DFT results

ωB97M-V/SMD//B3LYP-D4 run on cleavage of the Si-H bond of Si(GeH₃)₃-H (a cluster model of SiGe) by OH⁻ with N(CH₃)₄⁺ in aqueous solution, extra explicit H2O: 3, etchant: 1 mol/L, preassociated, mechanism: associative (remark: this method missed its lab check) finished: activation free energy at 25 °C (largest rise from the reactants or any earlier minimum) = 81.4 kJ mol⁻¹, log10 of the per-bond transition state theory rate in s⁻¹ at 25 °C with 1 M preformed etchant complex = -1.5
HSE06 ΔSCF run on orthorhombic Hf0.5Zr0.5O2(100) on amorphous Al2O3, Hf atom (bonded to 6 O at 2.01 to 2.22 Å; 2.2 Å from the defect's centre; 1.1 Å into the orthorhombic Hf0.5Zr0.5O2 from the interface) at an O vacancy (charge +2; at the interface) in a stack (remark: atoms' shifts narrowly missed their lab check; one small model of the interface; the alloy is an ordered stand-in; the frozen core made Hf's shifts 21% too large in test molecules) finished: Hf 4f CLS vs. the same atom with the defect absent = 0.88 eV
optB88-vdW//rev-vdW-DF2 run on CH₃CHI* on dmbd-precovered Ru(0001) (1.3 dmbd/nm²), 1.59 nm² cell, dmbd: 2,3-dimethylbutadiene (remark: the same calculation in rev-vdW-DF2 missed its lab check on clean surfaces) finished: E_form (ref. CH₄(g), HI(g), H₂(g)) = 2.05 eV
transition-state theory with Eckart tunneling on PW6B95-D3(BJ)//ωB97X-D3(BJ) run on the gas-phase protolysis WH2Cp2 + CH3C(O)OH → WH2(CH3C(O)O)Cp + CpH (remark: the same calculation in ωB97M-V missed its lab check on rates) finished: log₁₀[k_∞(100 °C)/(cm³ molec⁻¹ s⁻¹)] = -34.7, log₁₀[k_∞(200 °C)/(cm³ molec⁻¹ s⁻¹)] = -30.5, log₁₀[k_∞(300 °C)/(cm³ molec⁻¹ s⁻¹)] = -27.8, log₁₀[k_∞(400 °C)/(cm³ molec⁻¹ s⁻¹)] = -25.9
r2SCAN run on zinc-blende AlAs in F-43m, Ti on Al's site, net spin 1 μB at charge 0 and 2 μB at charge -1 (remark: such barriers missed their lab check, and real ones can be far lower) finished: height of the crossing point above the initial-state minimum in the configuration coordinate diagram, electron capture at q = 0 = 0.06 eV, ΔE_b for e⁻ capture (Marcus), initial charge state 0 = 0.05 eV
RPBE on r2SCAN geometries run on initially adsorbate-free Mo(110) slab with Cl added at an areal density of 1.2 nm⁻², recoil ejection of MoCl from the surface, kick along the outward normal to the group MoCl as a whole with ligands that it shared with its neighbours, which has 10 Mo-Mo and 2 Cl-Mo bonds to the surface and whose Mo lies 1.92 Å below the highest atom, 0.84 nm² cell at 0 K (remark: the same calculation in r2SCAN missed its lab check on differences between elements' cohesive energies) finished: unrelaxed removal energy of neutral MoCl (all atoms fixed) = 7.45 eV
r2SCAN+rVV10//rev-vdW-DF2 run on IrF₆* on Si-terminated IrSi(011) (b < a < c) at a preadsorbed I coverage of 7.6 nm⁻², 1.57 nm² surface supercell (remark: the same calculation in rev-vdW-DF2 missed its lab check on clean surfaces; the layer rearranges into a higher form than its reference, and a lower one may exist) finished: adsorption energy (negative values indicate binding) = -2.86 eV
r2SCAN+rVV10 run on α-cristobalite SiO2(101) with 4.9 single silanols per nm², band of the Si-O stretch of OH bonded to Si (mixed with the motion of the slab's own bonds; 4 modes per cell) at the reacting site after the step In-O-H* + HfCl4 → In-O-HfCl3* + HCl (earlier: InMe3 binds at O-H and loses Me as CH4, then H2O replaces the grafted group's Me with OH, releasing CH4 (twice)), 1.6 nm² cell (remark: not checked against measurements; the product may have lower forms) finished: infrared intensity per cell for polarization perpendicular to the surface = 170 km/mol